copper gallium ditelluride (CuGaTe₂) in Cm by DFT (LDA) -> density of states within about 0.4 eV of the Fermi level 0.200 states/eV per atom